First-principles data

cubic intermetallic IrAl (space group Pm-3m, No. 221), bound H–vacancy pair, with the vacancy on the Ir site,, H coordinated by 1 Ir and 4 Al by r2SCAN (remark: the real crystal is probably full of vacancies, unlike this ideal one) => shortest H-Ir interatomic distance 1.65 Å, shortest H-Al interatomic distance 2.11 Å, H–vacancy distance (vacancy on the nearest ideal Ir site) 1.35 Å
IrSi (space group Pnma), H trapped at a vacancy of Ir, H next to 1 Ir and 1 Si by r2SCAN => shortest H-Ir interatomic distance 1.64 Å, shortest H-Si interatomic distance 1.89 Å, H–vacancy distance (vacancy on the nearest ideal Ir site) 1.20 Å
cubic iridium (space group Fm-3m, No. 225), Al_Ir + H_i defect complex, 108-site supercell, pair separation 4.30 Å, 1 common host neighbor, H coordinated by 6 Ir by r2SCAN => shortest H-Ir interatomic distance 1.95 Å